Calculated properties

According to HISS, Ge on Mg's site in MgO (Fm-3m) (net spin 1 μB at charge +1 and 0 μB at charge 0) (remark: one charge is never the lowest (negative U)) has a mass-weighted displacement ΔQ between the charge states (+1/0) of 1.67 amu^½ Å and a largest displacement of an atom between the charge states (+1/0) of 0.19 Å.
At the r2SCAN on HSE06 geometries level, the Cu_Zn–Li_i center in ZnO (charge +1, spin 1/2, about C1 symmetry, nucleus: O with 4 Zn at 1.96 to 1.98 Å, 4.79 Å from the atom with the most spin) shows a quadrupole coupling eQVzz/h of ¹⁷O of 0.18 MHz and a net spin on the atom (in its Voronoi cell) of 0.006 electrons.
At the DFT (PBEsol) level, polar Pca2₁ HfO2 with cation-site fractions of 12.5% Al and 6.25% W (0 GPa, one Hf26Al4W2O64 quasirandom supercell, lowest of the unconstrained ferroelectric switching paths found, 32 formula units) (remark: not checked against measurements; the path passes a structure below both polar states; its saddle is one of uniform reversal) shows a switching barrier of 4.2 meV per formula unit.
According to DFT (r2SCAN), an O atom (of a hydroxyl; neighbours In at 2.32 Å (which has 6 O), In at 2.32 Å (5 O), In at 2.38 Å (5 O); H at 0.977 Å; 0.98 Å from the defect) at an O vacancy holding two H (charge +2; as one H on metal and a hydroxyl; the missing O was bonded to 4 In; nearest metals In at 2.1 Å, In at 2.1 Å, In at 2.4 Å, In at 2.6 Å and In at 3.5 Å) in In2O3 (amorphous) (remark: not checked against measurements; a learned potential made the glass; without the cell's charged background, about 0.2 eV higher per unit of positive charge; with the core hole its sign may differ) has an initial-state O 1s binding-energy shift (relative to its element's mean in the defect-free film) of 1.60 eV and an initial-state O 1s binding-energy shift (relative to the same atom without the defect) of 1.72 eV.
According to HSE06 on r2SCAN geometries, a Zn atom (bonded to 5 O; to 4 O without the defect; 3.74 Å from the defect) at interstitial H (charge -1; as H on metal; nearest metals Zn at 1.6 Å, Zn at 1.7 Å, Zn at 2.0 Å, Zn at 2.7 Å and Zn at 3.4 Å) in amorphous Ga-Zn oxide (Ga:Zn = 1:2) (remark: such values missed their lab check; a learned potential made the glass; usually not the lowest form at this charge) has a quadrupole coupling C_Q of ⁶⁷Zn of 10.7 MHz.
According to r2SCAN+rVV10, wurtzite GaN with Li on 4.17% of the cation sites and P on 4.17% of the cation sites (stress-free, one quasi-random Ga44Li2P2N48 cell, uniform polarization reversal through the layered hexagonal structure) has a mean travel of the anions relative to the cations of 1.271 Å and an effective charge of an anion over its travel of -2.98 e.
According to DFT (r2SCAN), an O atom (bonded to 1 In and 2 Ga; 3.12 Å from the defect) at an O vacancy holding one H (charge -1; as H on metal; the missing O was bonded to 1 In and 2 Ga; nearest metals Ga at 1.7 Å, Ga at 1.9 Å, In at 1.9 Å, In at 3.2 Å and In at 3.3 Å) in amorphous In-Ga oxide (In:Ga = 2:1) (remark: not checked against measurements; a learned potential made the glass; it may ionize in a larger cell; metals trap two of the electrons, and in HSE06 such forms are almost never as stable as charge +1; without the cell's charged background, about 0.2 eV higher per unit of positive charge; with the core hole its sign may differ) has an initial-state O 1s binding-energy shift (relative to its element's mean in the defect-free film) of -0.15 eV and an initial-state O 1s binding-energy shift (relative to the same atom without the defect) of 0.20 eV.
According to rev-vdW-DF2, an atom of hydrogen bound to the silicon-terminated (110) face of Mo3Si already covered with 14.8 fluorine atoms per square nanometer (1.35 nm² surface supercell) (remark: the surface itself rearranges; the layer rearranges into a lower form than its reference; may include a further rebuilding of the surface) has a shortest bond from adsorbate H to surface Mo of 1.88 Å.
According to r2SCAN+rVV10, a surface Ge atom (bonded to 3 Ge, and to C of the adsorbate; 0.4 Å below the adsorbate-free surface's top heavy atom) beside the adsorbed product of the step AlMe3 → AlMe2* + Me* on bare Ge(100) p(2×2) surface with tilted dimers (adsorbed at an areal density of 0.78/nm²) (remark: the product may have lower forms) has a shortest bond length Ge-Ge of 2.46 Å, a longest bond length Ge-Ge of 2.52 Å and a bond length Ge-C (to the adsorbate) of 1.97 Å.
According to r2SCAN+rVV10, the reaction Li* + N2H4(g) → Li(N2H4)* at a top Li atom (originally bonded to 5 F) on LiF (100) surface (surface unit cell of 1.18 nm²) (remark: not checked against measurements) has a reaction energy of the ligand's uptake of -0.56 eV.
According to ωB97X-D3(BJ), the product complex of the gas-phase protolysis Ni(acac)2 + HI → Ni(acac)I + Hacac (triplet; Hacac: acetylacetone (enol), acac: acetylacetonate) has a H-O distance (bond that the reaction forms) of 1.00 Å and a H-O Mayer bond order (bond that the reaction forms) of 0.90.
According to r2SCAN on HSE06 geometries, the Sn_Hf–Ti_Hf center in monoclinic HfO2 (charge -1, spin 1/2, about C1 symmetry, nucleus: Ti with 7 O at 2.02 to 2.28 Å, part of the defect and with the most spin) (remark: transition-metal guests' couplings missed their lab check; the orbital term is left out, and may be large; in a test radical the isotropic part was over 25% off the all-electron value) has an axial ⁴⁷Ti hyperfine coupling b (A∥ = a + 2b) of -15.3 MHz.
At the transition-state theory on rev-vdW-DF2 level, one H adatom on bare c-TaN(100) (distorted) (remark: the same calculation in r2SCAN+rVV10 missed its lab check on barriers; a soft, vacancy-free slab, unlike the real crystal) shows a rate per path of hopping in the easiest direction (25 °C) of 260 s⁻¹, a rate per path of hopping in the easiest direction (100 °C) of 36000 s⁻¹, a rate per path of hopping in the easiest direction (250 °C) of 1e+07 s⁻¹ and a rate per path of hopping in the easiest direction (400 °C) of 2.4e+08 s⁻¹.
At the HSE06 ΔSCF on r2SCAN+rVV10 geometries level, a Si atom (in Cl2Si; bonded to 2 Cl, and to Cl and Si of the surface) of reacted SiCl2 (turned into Cl3Si (with Cl from the slab, on Si)) on Si(100)-(2×1), with one Cl on each dimer atom (coverage 0.85 per nm²) (remark: its lab check passed, but had no case like this; other products may be lower) shows a core-level Si 2p3/2 binding energy (from the vacuum level of the adsorbate-free surface, calibrated to one measured line) of 107.82 eV and a core-level Si 2p3/2 binding-energy shift (relative to the substrate's own line) of 2.75 eV.
According to harmonic transition-state theory on rev-vdW-DF2, the reaction Hf(NH3)F3* → Hf(NH2)(HF)F2* on Hf/N-terminated HfN(100) (remark: this method missed its lab check on barriers) has a log10 of the forward rate constant in s⁻¹ (200 °C) of -4.6, a log10 of the forward rate constant in s⁻¹ (300 °C) of -1.5, a log10 of the forward rate constant in s⁻¹ (400 °C) of 0.7 and a log10 of the backward rate constant in s⁻¹ (300 °C) of 12.0.
At the DFT (r2SCAN) level, an O atom (bonded to 2 In and 1 Zn; 2.91 Å from the defect) at an O vacancy (charge 0; the missing O was bonded to 3 In; nearest metals In at 1.7 Å, In at 1.9 Å, In at 2.0 Å, In at 3.6 Å and Zn at 3.7 Å) in amorphous 3:1:1 indium-gallium-zinc oxide (remark: such values missed their lab check; a learned potential made the glass) shows a quadrupole coupling C_Q of ¹⁷O of -4.99 MHz and a field-gradient asymmetry η of 0.89.
At the RPBE//r2SCAN+rVV10 level, the removal of one surface atom as IrF4(g) on initially unpassivated iridium (100) surface with fluorine adsorbed to an areal density of 20.4 atoms/nm² (surface unit cell of 1.18 nm²) (remark: not checked against measurements; a rebuilt layer, which a real surface needn't reach; an upper bound) shows a removal energy (at the easiest site found, with any ligands taken from the surface) of -0.21 eV.
At the transition-state theory on RPBE with r2SCAN+rVV10's prefactor level, an isolated Mg adatom at a close-packed step edge of W(110) (remark: the same calculation in r2SCAN+rVV10 missed its lab check on barriers) shows a rate per path of hopping along the step's foot (25 °C) of 1.7e+08 s⁻¹, a rate per path of hopping along the step's foot (100 °C) of 1.2e+09 s⁻¹, a rate per path of hopping along the step's foot (250 °C) of 1.2e+10 s⁻¹ and a rate per path of hopping along the step's foot (400 °C) of 4.2e+10 s⁻¹.
At the DFT (r2SCAN) level, a Si dangling bond (backed by three N) with P in place of the Si near the interface of SiO2 on Si3N4 (model 2) (2.3 Å into the a-Si3N4 from interface 1) (remark: one site in one model; the defect moves or rebonds away from this site; its depth differs with its charge; the same calculation in HSE06 missed its lab check) shows a transition level above valence band of amorphous Si3N4 (0/-2) of 2.47 eV.
According to r2SCAN+rVV10, the etch step *GaCl2 + Cl2(g) → *GaCl2-Cl + Cl (on 1 As), where Cl is shared with Ga (Cl2 splitting its Cl-Cl bond; once the site has reacted with 2 Cl2) on bare (110) surface of GaAs (1.35 nm² supercell) has a zero-point correction to the reaction energy (from the separated reactants to the product) of 0.02 eV.
At the PW6B95-D3(BJ)//ωB97X-D3(BJ) level, gaseous Mo(OH)4 (remark: the singlet is spin-contaminated, so the true gap may be twice this) shows an energy of the singlet relative to the triplet of 25.5 kJ/mol.
According to LAK on r2SCAN geometries, MgZnO2(Pmc21):Cl_O 3.12%, 1.3×10²¹ cm⁻³ (ordered alloy, periodic array of neutral dopants, site beside 2 Mg and 2 Zn, at the undoped r2SCAN lattice, site symmetry m, no spin-orbit coupling) (remark: not checked against measurements; another form is close in energy, and other methods may prefer it) has a band velocity relative to the undoped band's (corrected for the array's band folding, at the Fermi surface) of 0.99, a spectral weight kept by the unfolded band (at the Fermi surface) of 98 %, a share of the band on Cl (at the Fermi surface) of 1.6 % and a share of the band on the replaced atom before doping (at the Fermi surface) of 2.0 %.
According to HSE06//r2SCAN+rVV10, the removal of one surface atom as H2O(g) on α-quartz SiO2(10-10) with 7.6 vicinal silanols per nm², after adsorbing 4.6 HCl per nm² (surface unit cell of 1.31 nm²) (remark: not checked against measurements; an upper bound) has a removal energy (at the easiest site found, with any ligands taken from the surface) of 0.89 eV.
According to rev-vdW-DF2, an ordered monolayer of the alcohol C18H38O (R-OH → RO* + ½ H2, R = octadecyl) on bare NiAl(110) surface (4.33 × 10¹⁴ molecules/cm², 1 per cell) (remark: this kind of calculation missed its lab check; such tilts were far too large) has a tilt of the tails from the surface normal of 41 degrees.
At the DLPNO-CCSD(T)/CBS//B3LYP-D4 plus ωB97M-V/SMD solvation with no outer waters level, the exchange equilibrium [Sn(OH)6]^2- + C2H5NO2 <=> [Sn(C2H4NO2)(OH)5]^2- + H2O in aqueous medium (ligand, in any protonation state: glycinate) (remark: not checked against measurements, and ωB97M-V/SMD's mean absolute error on binding constants is 9.3 log units) shows a log10 of the equilibrium constant at 25 °C of 3.8.
According to DD-PBE0 on HSE06 geometries, Sc on Hf's site next to a vacancy of O in HfZrO4 (Pc) (polar orthorhombic phase, Hf and Zr in alternate (001) planes, charge 0, spin 1/2, on the O site with 2 Hf and 1 Zr at a mean 2.11 Å, about C1 symmetry, nucleus: Zr with 6 O at 2.02 to 2.22 Å, with the most spin) (remark: the isotropic part lacks core polarization) has an axial ⁹¹Zr hyperfine coupling b (A∥ = a + 2b) of -10.9 MHz.
At the harmonic transition-state theory on r2SCAN+rVV10//rev-vdW-DF2 level, the reaction CH3CH2OH* → CH3CH2O* + H* on Rh(111) precovered with 1.9 (EtCp) per nm² (1.57 nm² cell) (remark: the same calculation in rev-vdW-DF2 missed its lab check on clean surfaces' barriers; any barrier to entering the layer is left out; the slab's lower magnetic state isn't used) shows a log10 of the reaction probability per collision from the gas (300 °C, if the layer doesn't block it) of -2.0.
At the PBE0-D3(BJ)//ωB97X-D3(BJ) level, the protolytic elimination of H2 from GeH2(NH2)2 + NH3 to form GeH(NH2)3 in the gas phase (remark: the same calculation in ωB97M-V missed its lab check on activation energies) shows an activation enthalpy at 298 K (from separated reactants, singlet path) of 146.4 kJ/mol.
According to TASK on r2SCAN+rVV10 geometries, a wurtzite-phase Al0.86B0.14N(0001) layer between two iridium (111) contacts held at the same potential (8 cation layers thick, ordered alloy with minority cations in zigzag chains, fcc Ir strained to match the film, abrupt interfaces, single domain) (remark: the same calculation in r2SCAN+rVV10 missed its lab check; includes any change in the interface's bonding) has a change in the electron barrier on polarization switching (pointing away from the electrode minus toward it) of 0.77 eV.
According to hybrid DFT (HSE06), Ag_Al in corundum (Al2O3) (charge -1, spin 1/2, about C1 symmetry, nucleus: O with 3 Al at 1.81 to 1.95 Å and 1 Ag at 2.02 Å, 2.02 Å from the atom with the most spin) (remark: the sign means little, as η is near 1) has a quadrupole coupling eQVzz/h of ¹⁷O of 2.62 MHz and a field-gradient asymmetry η of 0.91.
According to r2SCAN on r2SCAN+rVV10 geometries, a substrate-free ZrO2 film 6 cation layers thick, cut parallel to the (101) plane of the tetragonal P42/nmc crystal (indexed on a 3.6 × 3.6 × 5.2 Å cell, with 2 H2O taken up on each face, doped with 2 Gd for Zr and 1 O vacancy per 45 Å² cell, dopants in the second cation layer) (remark: not checked against measurements; includes a lasting rearrangement of the host; sensitive to the arrangement of H) has a change on doping in the vacuum-level step (face near the dopants minus far face) of -0.76 eV.
At the HSE06 on r2SCAN geometries level, an In atom (bonded to 6 O at 2.12 to 2.33 Å) in amorphous 2:1:2 indium-gallium-zinc oxide (pristine structure from quench run 5) (remark: such values missed their lab check, which had only other elements; a learned potential made the glass) shows a quadrupole coupling C_Q of ¹¹⁵In of -211 MHz.